DFT results

Calculations on nickel-site zinc (next to 8 Ni and 4 V) in V4Ni5 [I4/mmm] (1 in 15) with BEEF-vdW (remark: doubtful: it includes the strain energy of another functional's geometry) yield an energy of substitution of 0.24 eV.
Calculations on germanium-site vanadium in GeAs2Te4 [R-3m] (1 in 4) with rVV10 (remark: doubtful) yield an energy of substitution of 0.16 eV.
Calculations on Si substituting for Al (site 3 of 4) in ScAlN2 [Pm] (1 in 8) with r2SCAN yield an energy of substitution of 1.78 eV.
Calculations on calcium-site indium in calcium scandate [Cmcm] (1 in 6) with AM05 (remark: doubtful: it includes the strain energy of another functional's geometry) yield an energy of substitution of 5.12 eV.
Calculations on arsenic-site selenium in BaAg4As2 [P42/mnm] (1 in 8) with PET-OMat-S (machine-learned potential) yield an energy of substitution of -0.75 eV.
With MACE-MPA-0 (machine-learned potential), we obtain for cobalt-site manganese (next to 6 Co, 2 Ni and 4 Pd) in Co3PdNi4 [Pmm2] (1 in 12) an energy of substitution of -0.09 eV.
With r2SCAN, we obtain for aluminum-site magnesium (next to 2 P and 2 Sb) in In2AlPSb2 [Cm] (1 in 6) an energy of substitution of -0.16 eV.
Calculations on Ni substituting for Co in Sc3CoIn [P63/mmc] (1 in 6) with PET-OMat-S (machine-learned potential) yield an energy of substitution of -0.09 eV.